Computed values

According to PBEsol+DMFT, MoFe2Al in No. 225 (remark: not the ground state) has a calculated bandgap energy of 0.00 eV.
Experiment gives bulk LaGe (Pnma) a band gap of 0 eV (metallic, no gap). According to hybrid DFT (HSE06), LaGe(100) surface in No. 63 (11.3 Å thick) has a calculated bandgap energy of 0.00 eV.
At the hybrid DFT (HSE06) level, LaCu3 in No. 194 shows a calculated bandgap energy of 0.00 eV.
At the HISS level, PdTl2F6(10-10) surface in No. 164 (10.2 Å thick) shows a calculated bandgap energy of 4.23 eV.
At the hybrid DFT (HSE06) level, BaNiO3 in P63mc shows a calculated bandgap energy of 3.15 eV.
According to hybrid DFT (HSE06), the (100) surface of La2Pd2Cu in Immm (6.8 Å film) has a calculated bandgap energy of 0.00 eV.
According to hybrid DFT (HSE06), the (010) surface of HgZn2S3 in Cmc21 (10.2 Å film) has a calculated bandgap energy of 2.04 eV.
According to hybrid DFT (HSE06), GeSbTe3 in C2/m has a calculated bandgap energy of 0.00 eV.
When bulk SnTe (NaCl type, Fm-3m) is measured, the band gap is 0.18 eV (300 K). At the DFT (r2SCAN) level, the (11-20) surface of rock-salt SnTe in Fm-3m (17.8 Å film) shows a calculated bandgap energy of 0.43 eV.
According to hybrid DFT (HSE06), the (11-20) surface of Ga3AlPAs3 in P3m1 (9.9 Å film) has a calculated bandgap energy of 2.02 eV.
According to LAK, Sn2TeSe in No. 123 has a calculated bandgap energy of 0.00 eV.
According to hybrid DFT (HSE06), RuIr4(110) surface in No. 87 (8.5 Å thick) has a calculated bandgap energy of 0.00 eV.